PdUSe6 (space group P-1); r2SCAN+rVV10; enthalpy of formation: -0.59 eV/atom
Ag2InAl2 (space group P4/mbm); DFT (r2SCAN); average interband ε₂ between 800 and 2500 nm: 60